Simulation summary

| Crystal | Space group | Functional | Remark | Result |
|---|---|---|---|---|
| M'-fergusonite HoTaO<sub>4</sub> | - | HSE | 4f levels left out | calculated lowest direct bandgap 6.12 eV |
| α-GeTe | - | HSE | - | calculated lowest direct bandgap 1.09 eV |
| Ag2 Be1 Ge1 Se4 | I-4 | HSE | - | calculated lowest direct bandgap 1.73 eV |
| Np1 O4 Ta1 | P2/c | r²SCAN | - | calculated lowest direct bandgap 1.15 eV |
| Ba1 N3 Re1 | C2/c | HSE | - | calculated lowest direct bandgap 2.93 eV; calculated band gap with SOC 2.74 eV |
| Cs1 Hg1 S3 Tm1 | Cmcm | HSE | 4f levels left out | calculated lowest direct bandgap 3.06 eV |
| norbergite-type Fe<sub>3</sub>BO<sub>6</sub> | - | r2SCAN+U | - | calculated lowest direct bandgap 2.19 eV |
| Mg6Ge2Si | Immm | HSE | - | calculated lowest direct bandgap 0.79 eV; density 2.74 g/cc; energy relative to competing phases -1 meV atom⁻¹ |